Computed values

[MACE-MPA-0 (machine-learned potential)] Na2Be5Zn3P6 [#8]: transverse speed of sound in a polycrystal = 2.966 km/s, elastic Debye temperature = 390.8 K